Computed values

We ran r²SCAN+rVV10 on a pseudomorphic Al monolayer on Ru(0001) (remark: the added element's arrangement is assumed) and found that its Ru d-band center relative to E_F, topmost layer is -1.91 eV.